Q: What does HSE06@PBE give for monoclinic O4SiSn [Pc] (+3% uniaxial deformation along [010], cell otherwise fixed)?
A: The computed electronic band gap is 4.94 eV.